Relaxed structures from a DFT study of these cases:
- a 2-atom Zn cluster on bare θ-TaN(0001), ending in Ta
- a single Zn adatom on bare θ-TaN(0001), ending in Ta
- a 3-atom Zn cluster on bare θ-TaN(0001), ending in Ta
- a 4-atom Zn cluster on bare θ-TaN(0001), ending in Ta
- a 5-atom Zn cluster on bare θ-TaN(0001), ending in Ta
- a 6-atom Zn cluster on bare θ-TaN(0001), ending in Ta

They can include metastable forms and reference structures, such as a clean host or a free molecule. Learned potentials proposed many of the starting structures, and made any amorphous part.

A slab (N36Ta48Zn4), relaxed in RPBE with the first 36 atoms held:
88
Lattice="10.1499 0 0 -5.0749 8.79 0 0 0 27.1" pbc="T T F"
Ta 0 0 2
Ta 5.075 0 2
Ta 2.537 1.465 2
Ta 7.612 1.465 2
Ta 0 2.93 2
Ta 5.075 2.93 2
Ta -2.538 4.395 2
Ta 2.537 4.395 2
Ta 0 5.86 2
Ta 5.075 5.86 2
Ta -2.538 7.325 2
Ta 2.537 7.325 2
N 3.383 0 3.44
N 8.458 0 3.44
N 0.846 1.465 3.44
N 5.921 1.465 3.44
N -1.692 2.93 3.44
N 3.383 2.93 3.44
N 0.846 4.395 3.44
N 5.921 4.395 3.44
N -1.692 5.86 3.44
N 3.383 5.86 3.44
N -4.229 7.325 3.44
N 0.846 7.325 3.44
Ta 0 0 4.88
Ta 5.075 0 4.88
Ta 2.537 1.465 4.88
Ta 7.612 1.465 4.88
Ta 0 2.93 4.88
Ta 5.075 2.93 4.88
Ta -2.538 4.395 4.88
Ta 2.537 4.395 4.88
Ta 0 5.86 4.88
Ta 5.075 5.86 4.88
Ta -2.538 7.325 4.88
Ta 2.537 7.325 4.88
N 3.382 0.001 6.345
N 0.845 1.464 6.347
N 5.921 1.466 6.344
N -1.692 2.93 6.345
N 3.381 2.93 6.346
N 0.845 4.395 6.345
N 5.92 4.395 6.345
N -1.692 5.861 6.344
N 3.382 5.859 6.347
N -4.229 7.324 6.345
N 0.847 7.325 6.345
N 3.384 8.789 6.346
Ta 5.076 0.002 7.809
Ta 2.535 1.466 7.814
Ta 7.613 1.465 7.811
Ta -0.003 2.93 7.81
Ta 5.074 2.93 7.811
Ta 2.535 4.395 7.816
Ta 7.612 4.394 7.808
Ta -0.001 5.862 7.812
Ta 5.076 5.857 7.81
Ta -2.536 7.326 7.812
Ta 2.539 7.323 7.814
Ta -5.074 8.788 7.816
N 3.384 0.001 9.239
N 0.83 1.46 9.25
N 5.93 1.482 9.249
N 8.447 2.926 9.25
N 5.923 4.383 9.25
N 3.386 5.844 9.25
N 0.846 7.326 9.239
N 8.462 0.003 9.252
N 3.384 2.935 9.252
N 0.834 4.401 9.253
N -1.69 5.863 9.252
N -4.218 7.319 9.253
Ta 5.084 0.016 10.726
Ta 2.526 1.465 10.746
Ta 7.626 1.473 10.741
Ta -0.028 2.933 10.72
Ta 5.074 2.946 10.741
Ta -2.535 4.399 10.723
Ta 5.091 5.838 10.72
Ta -0.008 5.864 10.748
Ta -2.53 7.32 10.748
Ta 2.543 7.315 10.746
Ta 2.522 4.383 10.756
Ta 5.072 8.77 10.756
Zn 1.097 1.602 12.931
Zn 3.376 6.146 12.931
Zn 3.696 0.437 12.967
Zn 1.068 7.815 12.967

A slab (N36Ta48Zn4, net moment 3.9 μB), relaxed in r2SCAN+rVV10 with the first 36 atoms held:
88
Lattice="10.1499 0 0 -5.0749 8.79 0 0 0 27.1" pbc="T T F"
Ta 0 0 2
Ta 5.075 0 2
Ta 2.537 1.465 2
Ta 7.612 1.465 2
Ta 0 2.93 2
Ta 5.075 2.93 2
Ta -2.538 4.395 2
Ta 2.537 4.395 2
Ta 0 5.86 2
Ta 5.075 5.86 2
Ta -2.538 7.325 2
Ta 2.537 7.325 2
N 3.383 0 3.44
N 8.458 0 3.44
N 0.846 1.465 3.44
N 5.921 1.465 3.44
N -1.692 2.93 3.44
N 3.383 2.93 3.44
N 0.846 4.395 3.44
N 5.921 4.395 3.44
N -1.692 5.86 3.44
N 3.383 5.86 3.44
N -4.229 7.325 3.44
N 0.846 7.325 3.44
Ta 0 0 4.88
Ta 5.075 0 4.88
Ta 2.537 1.465 4.88
Ta 7.612 1.465 4.88
Ta 0 2.93 4.88
Ta 5.075 2.93 4.88
Ta -2.538 4.395 4.88
Ta 2.537 4.395 4.88
Ta 0 5.86 4.88
Ta 5.075 5.86 4.88
Ta -2.538 7.325 4.88
Ta 2.537 7.325 4.88
N 3.383 0.001 6.321
N 8.457 0 6.323
N 0.844 1.464 6.322
N 5.92 1.466 6.323
N -1.692 2.93 6.322
N 3.383 2.931 6.323
N 0.846 4.396 6.324
N 5.921 4.396 6.324
N -1.69 5.859 6.323
N 3.384 5.86 6.325
N 0.845 7.324 6.323
N 5.919 7.325 6.324
Ta 5.073 0.001 7.764
Ta 2.538 1.465 7.764
Ta 7.611 1.466 7.768
Ta 0 2.93 7.766
Ta 5.075 2.931 7.77
Ta -2.535 4.394 7.766
Ta 2.538 4.396 7.771
Ta 0 5.859 7.773
Ta 5.075 5.861 7.774
Ta -2.536 7.325 7.765
Ta 2.536 7.325 7.768
Ta 5.074 8.789 7.769
N 3.386 0.009 9.178
N 8.455 0.008 9.183
N 0.848 1.449 9.179
N 5.914 1.468 9.189
N 3.389 2.924 9.183
N 8.458 2.918 9.181
N 0.846 4.393 9.187
N 5.922 4.391 9.18
N -1.684 5.865 9.187
N 3.383 5.861 9.191
N -4.224 7.332 9.183
N 0.837 7.331 9.182
Ta 5.07 0.006 10.64
Ta 2.529 1.458 10.646
Ta 0.019 2.89 10.633
Ta 2.536 4.384 10.649
Ta 7.596 4.384 10.635
Ta -2.535 7.335 10.626
Ta 2.522 7.349 10.633
Ta 10.138 0 10.666
Ta 7.597 1.458 10.659
Ta 5.057 2.937 10.664
Ta 0.023 5.874 10.674
Ta 5.082 5.866 10.665
Zn -1.004 4.218 12.748
Zn -3.145 5.708 12.833
Zn 3.269 5.902 12.768
Zn 5.116 5.587 14.31

A slab (N36Ta48Zn4), relaxed in RPBE with the first 36 atoms held:
88
Lattice="10.1499 0 0 -5.0749 8.79 0 0 0 27.1" pbc="T T F"
Ta 0 0 2
Ta 5.075 0 2
Ta 2.537 1.465 2
Ta 7.612 1.465 2
Ta 0 2.93 2
Ta 5.075 2.93 2
Ta -2.538 4.395 2
Ta 2.537 4.395 2
Ta 0 5.86 2
Ta 5.075 5.86 2
Ta -2.538 7.325 2
Ta 2.537 7.325 2
N 3.383 0 3.44
N 8.458 0 3.44
N 0.846 1.465 3.44
N 5.921 1.465 3.44
N -1.692 2.93 3.44
N 3.383 2.93 3.44
N 0.846 4.395 3.44
N 5.921 4.395 3.44
N -1.692 5.86 3.44
N 3.383 5.86 3.44
N -4.229 7.325 3.44
N 0.846 7.325 3.44
Ta 0 0 4.88
Ta 5.075 0 4.88
Ta 2.537 1.465 4.88
Ta 7.612 1.465 4.88
Ta 0 2.93 4.88
Ta 5.075 2.93 4.88
Ta -2.538 4.395 4.88
Ta 2.537 4.395 4.88
Ta 0 5.86 4.88
Ta 5.075 5.86 4.88
Ta -2.538 7.325 4.88
Ta 2.537 7.325 4.88
N 3.382 0 6.344
N 8.457 0 6.345
N 0.845 1.464 6.345
N 5.919 1.466 6.346
N -1.691 2.93 6.344
N 3.384 2.931 6.347
N 0.847 4.396 6.347
N 5.922 4.395 6.345
N -1.69 5.86 6.345
N 3.383 5.86 6.346
N -4.23 7.325 6.344
N 0.845 7.324 6.345
Ta 5.071 0 7.809
Ta 10.147 -0.001 7.811
Ta 2.537 1.464 7.811
Ta 7.611 1.466 7.811
Ta 0.001 2.93 7.81
Ta 5.074 2.931 7.816
Ta -2.534 4.395 7.809
Ta 2.539 4.396 7.818
Ta 0 5.859 7.816
Ta 5.075 5.861 7.81
Ta -2.537 7.325 7.81
Ta 2.536 7.326 7.812
N 0.845 1.452 9.248
N -1.686 2.922 9.243
N 5.928 4.389 9.238
N -4.221 7.337 9.243
N 0.835 7.33 9.248
N 8.451 0.01 9.251
N 5.914 1.467 9.254
N 3.385 2.925 9.259
N 0.855 4.39 9.258
N -1.683 5.869 9.251
N 3.375 5.864 9.252
N -1.698 8.785 9.251
Ta 5.068 0.005 10.724
Ta 2.522 1.45 10.731
Ta 7.595 1.476 10.74
Ta 0.025 2.901 10.722
Ta 7.614 4.384 10.729
Ta 5.082 5.865 10.715
Ta -2.539 7.322 10.734
Ta 2.509 7.346 10.727
Ta 5.066 8.788 10.742
Ta 5.072 2.933 10.758
Ta 2.539 4.388 10.755
Ta 0.028 5.872 10.754
Zn -1.129 4.245 12.933
Zn 3.568 6.06 12.918
Zn 6.301 4.816 12.998
Zn 4.991 5.499 15.104

A slab (N36Ta48Zn5), relaxed in PBEsol with the first 36 atoms held:
89
Lattice="10.1499 0 0 -5.0749 8.79 0 0 0 27.1" pbc="T T F"
Ta 0 0 2
Ta 5.075 0 2
Ta 2.537 1.465 2
Ta 7.612 1.465 2
Ta 0 2.93 2
Ta 5.075 2.93 2
Ta -2.538 4.395 2
Ta 2.537 4.395 2
Ta 0 5.86 2
Ta 5.075 5.86 2
Ta -2.538 7.325 2
Ta 2.537 7.325 2
N 3.383 0 3.44
N 8.458 0 3.44
N 0.846 1.465 3.44
N 5.921 1.465 3.44
N -1.692 2.93 3.44
N 3.383 2.93 3.44
N 0.846 4.395 3.44
N 5.921 4.395 3.44
N -1.692 5.86 3.44
N 3.383 5.86 3.44
N -4.229 7.325 3.44
N 0.846 7.325 3.44
Ta 0 0 4.88
Ta 5.075 0 4.88
Ta 2.537 1.465 4.88
Ta 7.612 1.465 4.88
Ta 0 2.93 4.88
Ta 5.075 2.93 4.88
Ta -2.538 4.395 4.88
Ta 2.537 4.395 4.88
Ta 0 5.86 4.88
Ta 5.075 5.86 4.88
Ta -2.538 7.325 4.88
Ta 2.537 7.325 4.88
N 3.383 0 6.317
N 8.459 0.001 6.317
N 0.845 1.464 6.318
N 5.92 1.465 6.316
N 3.382 2.93 6.318
N 8.457 2.929 6.317
N 0.845 4.394 6.318
N 5.921 4.396 6.318
N -1.691 5.86 6.317
N 3.384 5.857 6.317
N -4.229 7.325 6.318
N 0.843 7.325 6.317
Ta 0 0.002 7.758
Ta 2.538 1.465 7.757
Ta 7.614 1.466 7.756
Ta -0.002 2.93 7.757
Ta 5.074 2.93 7.755
Ta 2.537 4.394 7.757
Ta 7.612 4.394 7.756
Ta -0.002 5.86 7.758
Ta 5.076 5.859 7.757
Ta -2.537 7.326 7.757
Ta 2.537 7.324 7.752
Ta -0.003 8.789 7.756
N 3.379 0.002 9.17
N 0.852 1.472 9.171
N 5.917 1.472 9.152
N -1.693 2.936 9.168
N 3.386 2.926 9.173
N 0.849 4.389 9.163
N 5.921 4.39 9.171
N 3.388 5.848 9.157
N -1.703 5.859 9.169
N 0.847 7.325 9.169
N 5.922 7.318 9.161
N 3.381 8.788 9.171
Ta 5.082 0.048 10.613
Ta 2.538 1.475 10.624
Ta 7.575 1.481 10.611
Ta 0.001 2.922 10.624
Ta 5.062 2.954 10.625
Ta 2.518 4.389 10.625
Ta 7.603 4.4 10.621
Ta -0.003 5.814 10.627
Ta 5.087 5.869 10.625
Ta -2.536 7.316 10.621
Ta 2.549 7.301 10.592
Ta -5.033 8.768 10.626
Zn 9.164 1.327 12.746
Zn -0.668 7.394 12.745
Zn 6.747 0.033 12.829
Zn 1.632 6.132 12.794
Zn 4.024 7.5 12.794

A slab (N36Ta48Zn5), relaxed in PBEsol with the first 36 atoms held:
89
Lattice="10.1499 0 0 -5.0749 8.79 0 0 0 27.1" pbc="T T F"
Ta 0 0 2
Ta 5.075 0 2
Ta 2.537 1.465 2
Ta 7.612 1.465 2
Ta 0 2.93 2
Ta 5.075 2.93 2
Ta -2.538 4.395 2
Ta 2.537 4.395 2
Ta 0 5.86 2
Ta 5.075 5.86 2
Ta -2.538 7.325 2
Ta 2.537 7.325 2
N 3.383 0 3.44
N 8.458 0 3.44
N 0.846 1.465 3.44
N 5.921 1.465 3.44
N -1.692 2.93 3.44
N 3.383 2.93 3.44
N 0.846 4.395 3.44
N 5.921 4.395 3.44
N -1.692 5.86 3.44
N 3.383 5.86 3.44
N -4.229 7.325 3.44
N 0.846 7.325 3.44
Ta 0 0 4.88
Ta 5.075 0 4.88
Ta 2.537 1.465 4.88
Ta 7.612 1.465 4.88
Ta 0 2.93 4.88
Ta 5.075 2.93 4.88
Ta -2.538 4.395 4.88
Ta 2.537 4.395 4.88
Ta 0 5.86 4.88
Ta 5.075 5.86 4.88
Ta -2.538 7.325 4.88
Ta 2.537 7.325 4.88
N 3.381 0.001 6.318
N 8.457 -0.001 6.318
N 0.846 1.464 6.319
N 5.922 1.464 6.318
N -1.692 2.929 6.319
N 3.382 2.929 6.317
N 0.845 4.395 6.318
N 5.923 4.396 6.317
N -1.692 5.859 6.32
N 3.383 5.86 6.317
N -4.229 7.326 6.319
N 0.844 7.325 6.317
Ta 5.075 0 7.758
Ta 10.149 -0.001 7.758
Ta 2.535 1.466 7.762
Ta 7.611 1.462 7.761
Ta -0.002 2.929 7.76
Ta 5.078 2.929 7.755
Ta -2.537 4.395 7.761
Ta 2.535 4.394 7.753
Ta -0.003 5.861 7.76
Ta 5.078 5.861 7.755
Ta -2.538 7.326 7.759
Ta 2.537 7.325 7.756
N 3.367 0.007 9.169
N 0.844 1.457 9.175
N 5.917 1.466 9.177
N -1.69 2.929 9.169
N 3.387 2.928 9.159
N 0.831 4.396 9.166
N 5.929 4.404 9.167
N -1.697 5.864 9.176
N 3.397 5.863 9.154
N -4.229 7.325 9.176
N 0.847 7.322 9.167
N 3.382 8.778 9.173
Ta 2.534 1.473 10.64
Ta 7.642 1.468 10.628
Ta -0.003 2.927 10.635
Ta 5.074 2.961 10.61
Ta -2.515 4.389 10.635
Ta 2.555 4.421 10.613
Ta -0.013 5.857 10.631
Ta 5.075 5.861 10.623
Ta -2.553 7.319 10.63
Ta 2.541 7.308 10.621
Ta -0.044 8.759 10.612
Ta 5.074 8.785 10.62
Zn 6.696 0.08 12.752
Zn 4.455 1.325 12.833
Zn 6.572 2.787 12.807
Zn 3.821 3.823 12.839
Zn 1.19 4.382 12.751

A slab (N36Ta48Zn5), relaxed in PBEsol with the first 36 atoms held:
89
Lattice="10.1499 0 0 -5.0749 8.79 0 0 0 27.1" pbc="T T F"
Ta 0 0 2
Ta 5.075 0 2
Ta 2.537 1.465 2
Ta 7.612 1.465 2
Ta 0 2.93 2
Ta 5.075 2.93 2
Ta -2.538 4.395 2
Ta 2.537 4.395 2
Ta 0 5.86 2
Ta 5.075 5.86 2
Ta -2.538 7.325 2
Ta 2.537 7.325 2
N 3.383 0 3.44
N 8.458 0 3.44
N 0.846 1.465 3.44
N 5.921 1.465 3.44
N -1.692 2.93 3.44
N 3.383 2.93 3.44
N 0.846 4.395 3.44
N 5.921 4.395 3.44
N -1.692 5.86 3.44
N 3.383 5.86 3.44
N -4.229 7.325 3.44
N 0.846 7.325 3.44
Ta 0 0 4.88
Ta 5.075 0 4.88
Ta 2.537 1.465 4.88
Ta 7.612 1.465 4.88
Ta 0 2.93 4.88
Ta 5.075 2.93 4.88
Ta -2.538 4.395 4.88
Ta 2.537 4.395 4.88
Ta 0 5.86 4.88
Ta 5.075 5.86 4.88
Ta -2.538 7.325 4.88
Ta 2.537 7.325 4.88
N 3.383 0.001 6.319
N 8.459 0 6.318
N 0.846 1.465 6.318
N 5.919 1.466 6.319
N 3.383 2.931 6.319
N 8.457 2.929 6.318
N 0.846 4.393 6.317
N 5.92 4.396 6.318
N -1.693 5.86 6.318
N 3.385 5.86 6.318
N -4.228 7.326 6.32
N 0.846 7.325 6.316
Ta 5.074 0.003 7.758
Ta 2.539 1.468 7.757
Ta 7.609 1.464 7.759
Ta 0.001 2.927 7.755
Ta 5.073 2.931 7.758
Ta 2.539 4.394 7.76
Ta 7.608 4.394 7.757
Ta 0 5.86 7.754
Ta 5.076 5.862 7.759
Ta -2.537 7.327 7.761
Ta 2.54 7.326 7.751
Ta -5.074 8.788 7.76
N 3.387 0.012 9.169
N 8.462 0.006 9.165
N 0.856 1.46 9.159
N 5.909 1.468 9.175
N 3.385 2.931 9.179
N 8.444 2.92 9.162
N 0.852 4.384 9.165
N 5.911 4.395 9.163
N -1.696 5.861 9.165
N 3.391 5.855 9.163
N -4.224 7.332 9.182
N 0.841 7.329 9.155
Ta 0.019 0.024 10.637
Ta 5.062 0.007 10.631
Ta 2.559 1.459 10.63
Ta 7.613 1.47 10.632
Ta 0.007 2.883 10.608
Ta 5.076 2.938 10.629
Ta 2.55 4.399 10.631
Ta 7.573 4.384 10.617
Ta -0.007 5.864 10.605
Ta 5.076 5.861 10.631
Ta -2.527 7.34 10.631
Ta 2.518 7.336 10.601
Zn 3.893 7.331 12.729
Zn -1.632 3.053 12.755
Zn 0.637 4.293 12.783
Zn -1.544 5.701 12.774
Zn 1.087 6.883 12.784

A slab (N36Ta48Zn5), relaxed in PBEsol with the first 36 atoms held:
89
Lattice="10.1499 0 0 -5.0749 8.79 0 0 0 27.1" pbc="T T F"
Ta 0 0 2
Ta 5.075 0 2
Ta 2.537 1.465 2
Ta 7.612 1.465 2
Ta 0 2.93 2
Ta 5.075 2.93 2
Ta -2.538 4.395 2
Ta 2.537 4.395 2
Ta 0 5.86 2
Ta 5.075 5.86 2
Ta -2.538 7.325 2
Ta 2.537 7.325 2
N 3.383 0 3.44
N 8.458 0 3.44
N 0.846 1.465 3.44
N 5.921 1.465 3.44
N -1.692 2.93 3.44
N 3.383 2.93 3.44
N 0.846 4.395 3.44
N 5.921 4.395 3.44
N -1.692 5.86 3.44
N 3.383 5.86 3.44
N -4.229 7.325 3.44
N 0.846 7.325 3.44
Ta 0 0 4.88
Ta 5.075 0 4.88
Ta 2.537 1.465 4.88
Ta 7.612 1.465 4.88
Ta 0 2.93 4.88
Ta 5.075 2.93 4.88
Ta -2.538 4.395 4.88
Ta 2.537 4.395 4.88
Ta 0 5.86 4.88
Ta 5.075 5.86 4.88
Ta -2.538 7.325 4.88
Ta 2.537 7.325 4.88
N 3.383 0.001 6.317
N 8.459 0 6.318
N 0.845 1.465 6.318
N 5.92 1.465 6.316
N -1.691 2.93 6.317
N 3.381 2.93 6.318
N 0.847 4.394 6.318
N 5.92 4.396 6.316
N -1.692 5.86 6.316
N 3.382 5.859 6.318
N -4.23 7.325 6.318
N 0.846 7.325 6.316
Ta 0 0.001 7.757
Ta 5.075 0.001 7.755
Ta 2.537 1.465 7.759
Ta 7.612 1.465 7.757
Ta 0 2.93 7.759
Ta 5.074 2.931 7.753
Ta -2.537 4.396 7.755
Ta 2.538 4.396 7.761
Ta 0.001 5.859 7.753
Ta 5.074 5.858 7.758
Ta -2.537 7.325 7.757
Ta 2.536 7.323 7.758
N 3.39 0.006 9.169
N 8.457 0.011 9.163
N 0.85 1.472 9.165
N 5.92 1.46 9.164
N -1.69 2.939 9.169
N 3.383 2.916 9.172
N 0.834 4.388 9.172
N 5.926 4.39 9.16
N -1.696 5.857 9.164
N 3.385 5.863 9.174
N -4.219 7.329 9.163
N 0.839 7.328 9.16
Ta 0.015 0.027 10.617
Ta 2.545 1.446 10.638
Ta 7.604 1.481 10.622
Ta -0.02 2.927 10.638
Ta 5.077 2.918 10.603
Ta 2.521 4.366 10.626
Ta 7.608 4.399 10.624
Ta -0.012 5.856 10.603
Ta 5.104 5.852 10.616
Ta -2.52 7.326 10.622
Ta 2.516 7.346 10.616
Ta 0.005 8.788 10.624
Zn 4.189 4.457 12.761
Zn 1.768 5.86 12.761
Zn 5.826 7.373 12.753
Zn 3.471 8.728 12.753
Zn 3.812 6.595 13.931

A slab (N36Ta48Zn5), relaxed in PBEsol with the first 36 atoms held:
89
Lattice="10.1499 0 0 -5.0749 8.79 0 0 0 27.1" pbc="T T F"
Ta 0 0 2
Ta 5.075 0 2
Ta 2.537 1.465 2
Ta 7.612 1.465 2
Ta 0 2.93 2
Ta 5.075 2.93 2
Ta -2.538 4.395 2
Ta 2.537 4.395 2
Ta 0 5.86 2
Ta 5.075 5.86 2
Ta -2.538 7.325 2
Ta 2.537 7.325 2
N 3.383 0 3.44
N 8.458 0 3.44
N 0.846 1.465 3.44
N 5.921 1.465 3.44
N -1.692 2.93 3.44
N 3.383 2.93 3.44
N 0.846 4.395 3.44
N 5.921 4.395 3.44
N -1.692 5.86 3.44
N 3.383 5.86 3.44
N -4.229 7.325 3.44
N 0.846 7.325 3.44
Ta 0 0 4.88
Ta 5.075 0 4.88
Ta 2.537 1.465 4.88
Ta 7.612 1.465 4.88
Ta 0 2.93 4.88
Ta 5.075 2.93 4.88
Ta -2.538 4.395 4.88
Ta 2.537 4.395 4.88
Ta 0 5.86 4.88
Ta 5.075 5.86 4.88
Ta -2.538 7.325 4.88
Ta 2.537 7.325 4.88
N 3.382 0 6.319
N 0.847 1.466 6.319
N 5.92 1.464 6.318
N -1.691 2.93 6.318
N 3.384 2.93 6.32
N 0.846 4.395 6.319
N 5.92 4.395 6.32
N -1.693 5.859 6.32
N 3.383 5.859 6.319
N -4.229 7.325 6.319
N 0.844 7.324 6.319
N 3.383 8.789 6.318
Ta 0 0 7.758
Ta 2.538 1.466 7.763
Ta 7.612 1.464 7.752
Ta 0.002 2.931 7.755
Ta 5.074 2.93 7.762
Ta -2.538 4.396 7.761
Ta 2.539 4.395 7.76
Ta -0.001 5.861 7.762
Ta 5.074 5.86 7.758
Ta -2.539 7.323 7.758
Ta 2.536 7.324 7.759
Ta -0.003 8.787 7.757
N 0.851 1.456 9.174
N 5.917 1.468 9.16
N -1.692 2.937 9.161
N 3.391 2.934 9.182
N 0.852 4.4 9.168
N 5.918 4.395 9.179
N -1.701 5.856 9.18
N 3.386 5.867 9.174
N 0.847 7.313 9.176
N 5.905 7.328 9.17
N -1.7 8.787 9.17
N 3.391 8.777 9.169
Ta 5.081 0.009 10.611
Ta 2.556 1.442 10.635
Ta 7.598 1.476 10.607
Ta -0.013 2.945 10.62
Ta 5.089 2.937 10.643
Ta 2.546 4.415 10.625
Ta 7.602 4.394 10.646
Ta 0.003 5.838 10.641
Ta 5.067 5.865 10.623
Ta -2.563 7.324 10.619
Ta 2.545 7.321 10.629
Ta -5.071 8.782 10.628
Zn 1.392 2.962 12.734
Zn -0.895 7.451 12.728
Zn 6.741 0.615 12.846
Zn 8.912 2.106 12.807
Zn 0.412 8.385 14.654

A slab (N36Ta48Zn5), relaxed in PBEsol with the first 36 atoms held:
89
Lattice="10.1499 0 0 -5.0749 8.79 0 0 0 27.1" pbc="T T F"
Ta 0 0 2
Ta 5.075 0 2
Ta 2.537 1.465 2
Ta 7.612 1.465 2
Ta 0 2.93 2
Ta 5.075 2.93 2
Ta -2.538 4.395 2
Ta 2.537 4.395 2
Ta 0 5.86 2
Ta 5.075 5.86 2
Ta -2.538 7.325 2
Ta 2.537 7.325 2
N 3.383 0 3.44
N 8.458 0 3.44
N 0.846 1.465 3.44
N 5.921 1.465 3.44
N -1.692 2.93 3.44
N 3.383 2.93 3.44
N 0.846 4.395 3.44
N 5.921 4.395 3.44
N -1.692 5.86 3.44
N 3.383 5.86 3.44
N -4.229 7.325 3.44
N 0.846 7.325 3.44
Ta 0 0 4.88
Ta 5.075 0 4.88
Ta 2.537 1.465 4.88
Ta 7.612 1.465 4.88
Ta 0 2.93 4.88
Ta 5.075 2.93 4.88
Ta -2.538 4.395 4.88
Ta 2.537 4.395 4.88
Ta 0 5.86 4.88
Ta 5.075 5.86 4.88
Ta -2.538 7.325 4.88
Ta 2.537 7.325 4.88
N 3.384 0 6.319
N 8.458 0 6.32
N 0.846 1.466 6.318
N 5.922 1.465 6.32
N 3.384 2.931 6.319
N 8.457 2.929 6.32
N 0.845 4.394 6.318
N 5.921 4.395 6.318
N -1.693 5.86 6.319
N 3.383 5.86 6.319
N -4.229 7.325 6.319
N 0.844 7.325 6.318
Ta 0.001 0 7.756
Ta 5.072 0 7.755
Ta 2.538 1.467 7.755
Ta 7.612 1.465 7.761
Ta 0.001 2.932 7.755
Ta 5.076 2.931 7.758
Ta 2.538 4.396 7.756
Ta 7.611 4.394 7.759
Ta -0.002 5.86 7.755
Ta 5.075 5.861 7.755
Ta -2.539 7.325 7.757
Ta 2.536 7.324 7.756
N 3.379 0.002 9.166
N 0.853 1.458 9.163
N 5.924 1.461 9.171
N 3.383 2.935 9.169
N 8.459 2.924 9.171
N 0.846 4.4 9.165
N 5.919 4.399 9.166
N -1.696 5.862 9.17
N 3.386 5.866 9.171
N 0.848 7.315 9.164
N 5.913 7.326 9.17
N 3.391 8.779 9.166
Ta 5.083 0.005 10.623
Ta 7.628 1.442 10.649
Ta 2.548 1.462 10.618
Ta -0.005 2.925 10.623
Ta 5.064 2.949 10.617
Ta -2.548 4.412 10.619
Ta 2.536 4.405 10.62
Ta -0.003 5.847 10.617
Ta 5.066 5.874 10.62
Ta -2.547 7.331 10.621
Ta 2.532 7.307 10.616
Ta -5.058 8.784 10.615
Zn 6.563 0.319 12.845
Zn 1.395 2.937 12.757
Zn 6.78 2.897 12.764
Zn -0.707 7.564 12.751
Zn -1.021 1.828 12.85

A slab (N36Ta48Zn5, net moment 4 μB), relaxed in r2SCAN+rVV10 with the first 36 atoms held:
89
Lattice="10.1499 0 0 -5.0749 8.79 0 0 0 27.1" pbc="T T F"
Ta 0 0 2
Ta 5.075 0 2
Ta 2.537 1.465 2
Ta 7.612 1.465 2
Ta 0 2.93 2
Ta 5.075 2.93 2
Ta -2.538 4.395 2
Ta 2.537 4.395 2
Ta 0 5.86 2
Ta 5.075 5.86 2
Ta -2.538 7.325 2
Ta 2.537 7.325 2
N 3.383 0 3.44
N 8.458 0 3.44
N 0.846 1.465 3.44
N 5.921 1.465 3.44
N -1.692 2.93 3.44
N 3.383 2.93 3.44
N 0.846 4.395 3.44
N 5.921 4.395 3.44
N -1.692 5.86 3.44
N 3.383 5.86 3.44
N -4.229 7.325 3.44
N 0.846 7.325 3.44
Ta 0 0 4.88
Ta 5.075 0 4.88
Ta 2.537 1.465 4.88
Ta 7.612 1.465 4.88
Ta 0 2.93 4.88
Ta 5.075 2.93 4.88
Ta -2.538 4.395 4.88
Ta 2.537 4.395 4.88
Ta 0 5.86 4.88
Ta 5.075 5.86 4.88
Ta -2.538 7.325 4.88
Ta 2.537 7.325 4.88
N 3.383 0.001 6.324
N 8.459 -0.001 6.323
N 0.846 1.465 6.324
N 5.919 1.465 6.324
N 3.383 2.931 6.324
N 8.457 2.93 6.323
N 0.846 4.394 6.324
N 5.92 4.396 6.324
N -1.693 5.86 6.324
N 3.385 5.86 6.324
N -4.228 7.326 6.325
N 0.845 7.324 6.322
Ta 5.074 0.003 7.767
Ta 2.538 1.468 7.768
Ta 7.609 1.463 7.768
Ta 0 2.927 7.766
Ta 5.073 2.931 7.769
Ta 2.538 4.394 7.771
Ta 7.609 4.395 7.768
Ta 0 5.859 7.765
Ta 5.077 5.863 7.77
Ta -2.537 7.327 7.772
Ta 2.54 7.326 7.761
Ta -5.074 8.788 7.77
N 3.387 0.011 9.189
N 8.462 0.005 9.178
N 0.855 1.46 9.174
N 5.908 1.467 9.191
N 3.385 2.932 9.198
N 8.442 2.917 9.179
N 0.852 4.383 9.186
N 5.913 4.394 9.18
N -1.697 5.862 9.184
N 3.392 5.854 9.182
N -4.223 7.331 9.2
N 0.84 7.329 9.173
Ta 0.005 2.878 10.634
Ta 7.575 4.381 10.644
Ta -0.007 5.866 10.633
Ta 2.518 7.337 10.624
Ta 0.019 0.028 10.663
Ta 5.058 0.006 10.656
Ta 2.559 1.461 10.658
Ta 7.614 1.47 10.652
Ta 5.077 2.941 10.656
Ta 2.552 4.398 10.66
Ta 5.081 5.859 10.66
Ta -2.527 7.34 10.658
Zn -1.636 3.043 12.794
Zn 0.621 4.276 12.822
Zn -1.526 5.683 12.816
Zn 1.108 6.847 12.817
Zn 3.891 7.329 12.752
